Calculated properties

gas-phase reaction NbH2F3 + H2 → NbH3F2 + HF by PBE0-D3(BJ)//ωB97X-D3(BJ) (remark: the same calculation in ωB97M-V missed its lab check on activation energies) => activation enthalpy ΔH‡ at 298 K for the singlet pathway from isolated reactants 109.3 kJ/mol
gas-phase reaction of Rh(CH2CHCH2)(CO)2 with H2S giving the oxidative-addition product RhH(CH2CHCH2)(SH)(CO)2 by r²SCAN-D4//ωB97X-D3(BJ) (remark: the same calculation in ωB97M-V missed its lab check on activation energies) => activation enthalpy ΔH‡ at 298 K for the singlet pathway from isolated reactants 46.7 kJ/mol
gas-phase formation of MoO2(SiCl3)I and SiCl3I from MoO2I2 and Si2Cl6 by silylation by PW6B95-D3(BJ)//ωB97X-D3(BJ) (remark: not checked against measurements; a lower saddle may exist) => activation enthalpy ΔH‡ at 298 K for the singlet pathway from isolated reactants 201.8 kJ/mol
the gas-phase protolysis SiHCl2F + HF → SiHClF2 + HCl by r²SCAN-D4//ωB97X-D3(BJ) (remark: the same calculation in ωB97M-V missed its lab check on activation energies) => activation enthalpy ΔH‡ at 298 K for the singlet pathway from isolated reactants 86.0 kJ/mol
gas-phase silylation MoHCp(CO)3 + SiH4 → MoH(SiH3)(CO)3 + CpH by r²SCAN-D4//ωB97X-D3(BJ) (remark: not checked against measurements; the saddle lies below the separated products; a lower saddle may exist) => activation enthalpy ΔH‡ at 298 K for the singlet pathway from isolated reactants 199.0 kJ/mol
the gas-phase ligand exchange Ir(Me-amd)(CO)2 + SiH2Cl2 → IrCl(CO)2 + SiH2ClN(C(CH3)(NCH3))(CH3), Me-amd: N,N'-dimethylacetamidinate by ωB97M-V//ωB97X-D3(BJ) (remark: not checked against measurements; the saddle lies below the separated products) => activation enthalpy ΔH‡ at 298 K for the singlet pathway from isolated reactants 34.5 kJ/mol
gas-phase reaction RuCl4 + N2H4 → Ru(NH2NH)Cl3 + HCl by CCSD(T)//ωB97X-D3(BJ) (remark: the same calculation in ωB97M-V missed its lab check on activation energies; a ground state's spin is unsure; its basis overbinds saddles with such heavy atoms, so the barrier is probably too low) => ΔH‡ (298 K, triplet path, vs. separated reactants) -73.7 kJ/mol
gas-phase Ir(EtCp)(CO)_2 + NH2 ⟶ Ir(cyclo[C(CH2CH2)CHCHCHCH])(CO)2 + NH3 by r²SCAN-D4//ωB97X-D3(BJ) (remark: the same calculation in ωB97M-V missed its lab check on activation energies) => activation enthalpy ΔH‡ at 298 K for the doublet pathway from isolated reactants 7.5 kJ/mol
gas-phase reaction ReCl5 + HI → ReCl4I + HCl by ωB97M-V//ωB97X-D3(BJ) (ωB97X-V for some structures) (remark: this method missed its lab check on activation energies; strong spin-orbit coupling is left out) => ΔH‡ (298 K, triplet path, vs. separated reactants) 24.2 kJ/mol
gas-phase protolysis MoH2(EtCp)2 + HI → MoH2(EtCp)I + EtCpH, EtCpH: 1-ethylcyclopentadiene by r²SCAN-D4//ωB97X-D3(BJ) (remark: the same calculation in ωB97M-V missed its lab check on activation energies) => activation enthalpy ΔH‡ at 298 K for the singlet pathway from isolated reactants 156.3 kJ/mol
Ga(CH2)(CH3)2 + OH abstraction channel of the gas-phase O + Ga(CH3)3 reaction by PBE0-D3(BJ)//ωB97X-D3(BJ) (remark: the same calculation in ωB97M-V missed its lab check on activation energies; the saddle lies below the separated products) => ΔH‡ (298 K, triplet path, vs. separated reactants) -68.1 kJ/mol
gas-phase reaction AlH(CH3)2 + CH3CH2OH → Al(CH3CH2O)(CH3)2 + H2 by ωB97M-V//ωB97X-D3(BJ) (remark: this method missed its lab check on activation energies) => activation enthalpy ΔH‡ at 298 K for the singlet pathway from isolated reactants -36.2 kJ/mol
gas-phase protolysis Ir(EtCp)(CO)2 + HCl → IrCl(CO)2 + EtCpH, EtCpH: 1-ethylcyclopentadiene by ωB97M-V//ωB97X-D3(BJ) (remark: this method missed its lab check on activation energies; a lower saddle may exist) => activation enthalpy ΔH‡ at 298 K for the singlet pathway from isolated reactants 122.5 kJ/mol
the gas-phase protolysis Si(CH3)4 + HBr → SiBr(CH3)3 + CH4 by r²SCAN-D4//ωB97X-D3(BJ) (remark: the same calculation in ωB97M-V missed its lab check on activation energies) => activation enthalpy ΔH‡ at 298 K for the singlet pathway from isolated reactants 124.0 kJ/mol
gas-phase reaction of Rh(CH2CHCH2)(CO)2 with HF giving the oxidative-addition product RhH(CH2CHCH2)F(CO)2 by CCSD(T)//ωB97X-D3(BJ) (remark: the same calculation in ωB97M-V missed its lab check on activation energies; its basis overbinds saddles with such heavy atoms, so the barrier is probably too low) => activation enthalpy ΔH‡ at 298 K for the singlet pathway from isolated reactants 156.5 kJ/mol
protonolysis reaction RuF5 + (CH3)3CNH2 → Ru((CH3)3CNH)F4 + HF in the gas phase by r²SCAN-D4//ωB97X-D3(BJ) (remark: the same calculation in ωB97M-V missed its lab check on activation energies) => ΔH_act at 298 K (quartet PES, separated reactants as zero) -102.8 kJ/mol
SiH(CH3)2(N(CH3)2) + AlH3 → SiH2(CH3)(N(CH3)2) + AlH2(CH3) (gas phase, ligand exchange) by PW6B95-D3(BJ)//ωB97X-D3(BJ) (remark: not checked against measurements) => activation enthalpy ΔH‡ at 298 K for the singlet pathway from isolated reactants 41.3 kJ/mol
gas-phase insertion SiH(N(CH3)2)3 + GeH2 → CH3N(CH3)Si(GeH3)(N(CH3)2)N(CH3)CH3 by ωB97M-V//ωB97X-D3(BJ) (remark: this method missed its lab check on activation energies) => activation enthalpy ΔH‡ at 298 K for the singlet pathway from isolated reactants -35.1 kJ/mol
gas-phase reaction AlH(CH3)2 + HBr → AlH(CH3)Br + CH4 by ωB97M-V//ωB97X-D3(BJ) (remark: this method missed its lab check on activation energies) => activation enthalpy ΔH‡ at 298 K for the singlet pathway from isolated reactants 0.7 kJ/mol
the gas-phase ligand exchange Ni(CH2CHCH2)Cp + SiCl(CH3)3 → NiCpCl + Si(CH2CHCH2)(CH3)3 by ωB97M-V//ωB97X-D3(BJ) (remark: not checked against measurements) => ΔH‡ (298 K, triplet path, vs. separated reactants) 142.4 kJ/mol
gas-phase reaction WOF4 + H2O2 → WO(OOH)F3 + HF by PBE0-D3(BJ)//ωB97X-D3(BJ) (remark: the same calculation in ωB97M-V missed its lab check on activation energies) => activation enthalpy ΔH‡ at 298 K for the singlet pathway from isolated reactants 26.9 kJ/mol
the gas-phase ligand exchange IrH3F3 + AlH3 → IrH4F2 + AlH2F by r²SCAN-D4//ωB97X-D3(BJ) (remark: not checked against measurements; the saddle lies below the separated products; a species has a lower, rearranged form; strong spin-orbit coupling is left out; a species is a high-lying quartet, not what would really form) => ΔH_act at 298 K (quartet PES, separated reactants as zero) -247.4 kJ/mol
gas-phase protolysis TaH3Cp2 + HCOOH → TaH3(HCOO)Cp + CpH by PBE0-D3(BJ)//ωB97X-D3(BJ) (remark: the same calculation in ωB97M-V missed its lab check on activation energies; part of the path wasn't followed, so the barrier may be higher) => activation enthalpy ΔH‡ at 298 K for the singlet pathway from isolated reactants 145.0 kJ/mol
the gas-phase protolysis Al(C2H5)2F + HF → Al(C2H5)F2 + C2H6 by r²SCAN-D4//ωB97X-D3(BJ) (remark: the same calculation in ωB97M-V missed its lab check on activation energies) => activation enthalpy ΔH‡ at 298 K for the singlet pathway from isolated reactants -40.2 kJ/mol